With r²SCAN+rVV10//rev-vdW-DF2, we obtain for the reaction SiHCl* → SiH* + Cl* on Si-terminated Mo3Si(110) (remark: not checked against measurements) a reaction energy at infinite separation of the adsorbed species of 0.08 eV.